{"compound": "non-crystalline SiO2 with 4.1 surface OH groups per square nanometer", "system": "reaction O-[C2H6ClSi]* + MoO2Cl2 → O-MoOCl2(O[C2H6ClSi])* at a full inhibitor layer of dichlorodimethylsilane (bound by SiMe2Cl2 + H* → SiC2H6Cl* + HCl; 2.8 per nm²), 1.45 nm² periodic slab, gas held at 10 Pa", "method": "transition-state theory on HSE06-D3(BJ)//r²SCAN+rVV10", "remark": "not checked against measurements; one patch of a glass that a learned potential made; the product can fall back, so it assumes a further step that takes 1 s; the slab has a lower form; with estimated vibrations", "log10 of the net rate per site in s⁻¹ at 250 °C, ignoring competing reactions": -12.4, "log10 of the net rate per site in s⁻¹ at 400 °C, ignoring competing reactions": -10.8, "log10 of the net rate per site in s⁻¹ at 550 °C, ignoring competing reactions": -11.3}